Calculated properties

Crystal; Symmetry; Case; Method; Computed band gap [eV]
Cr2ZrTi2CO4; #44; on the lattice of Cr2ZrTi2CN4; PBEsol+DMFT; 0.00